Simulation summary

- C15 HfFe2, neutral hafnium on the iron site, simulation box of 24 atoms: GGA-PBE D(E) averaged from about 0.4 eV below to about 0.4 eV above EF 0.840 states/eV per atom, spin polarization ratio near the Fermi energy -5.74 %, total magnetic moment per cell 22.17 μ_B, highest spin magnetic moment among all atomic sites 1.865 μ_B